{"formula": "Rb2AsCl5", "sg": "I4mm", "xc": "r2SCAN+rVV10", "mean Bader basin volume (Rb) [Å³]": 27.5, "mean Bader basin volume (As) [Å³]": 17.2, "mean Bader basin volume (Cl) [Å³]": 31.4}
{"formula": "La3As2S", "sg": "Immm", "xc": "r2SCAN+rVV10", "states at the Fermi level per eV per atom of its element (La 5d)": 0.44, "states at the Fermi level per eV per atom of its element (La 4f)": 0.073, "states at the Fermi level per eV per atom of its element (As 4s)": 0.001, "states at the Fermi level per eV per atom of its element (As 4p)": 0.076, "states at the Fermi level per eV per atom of its element (S 3p)": 0.038}
{"formula": "AmIBr", "sg": "Pnma", "xc": "r2SCAN+rVV10", "energy above hull [meV/atom]": 0.0, "cohesive energy [eV/atom]": 3.75, "density [g/cm³]": 7.92, "formation energy with spin-orbit coupling [eV/atom]": -1.802}
{"formula": "Ba3LuYS6", "sg": "R-3c", "xc": "r2SCAN+rVV10", "electrons per atom (filled shells, S 3p)": 5.1, "band centre from the valence band top (filled shells, S 3p) [eV]": -1.45}
{"formula": "K2Zr(C2O4)3·2H2O", "sg": "C2/c", "xc": "r2SCAN+rVV10", "mean electron effective mass [m_e]": 4.80}
{"formula": "Pd14PtZn", "sg": "Amm2", "xc": "r²SCAN", "sizes of spin moments (with spin-orbit coupling, Pt) [μB]": 0.28, "net spin moment (with spin-orbit coupling) [μB per formula unit]": 4.13}
{"formula": "MoFe2Ni", "sg": "P4/mmm", "xc": "r²SCAN", "states at the Fermi level per eV per atom of its element (Mo 4d)": 0.80, "states at the Fermi level per eV per atom of its element (Fe 3d)": 0.61, "states at the Fermi level per eV per atom of its element (Ni 3d)": 0.25}
{"formula": "Ba3Zn4Al4", "sg": "I-43m", "xc": "r²SCAN", "permittivity at 633 nm (ε1)": 0.30, "permittivity at 633 nm (ε2)": 18}
{"formula": "Ta2RuPtSn2", "sg": "I-42d", "xc": "r²SCAN", "bulk over shear modulus": 2.42, "longitudinal sound speed [km/s]": 4.77, "transverse sound speed [km/s]": 2.46, "mean sound speed [km/s]": 2.76, "Debye temperature [K]": 303, "minimum lattice thermal conductivity [W/(m K)]": 0.74}
{"formula": "ScNiRh2", "sg": "P4/mmm", "xc": "r²SCAN", "log moment slope with log volume": 11.1, "hydrostatic bulk modulus [GPa]": 182}
{"formula": "K2FeP2O7", "sg": "P-421m", "xc": "r2SCAN+U", "mean Bader basin volume (K) [Å³]": 19.4, "mean Bader basin volume (Fe) [Å³]": 13.0, "mean Bader basin volume (P) [Å³]": 3.0, "mean Bader basin volume (O) [Å³]": 17.1}
{"formula": "NaNdP2S6", "sg": "P-1", "xc": "r²SCAN", "mean electron effective mass [m_e]": 1.30}